DFT results

formula & space group & functional & density of states within about 0.2 eV of the Fermi energy [states/eV per atom] \\
\hline
Hf4O2AsTe & P-6m2 & DFT (r2SCAN) & 0.565 \\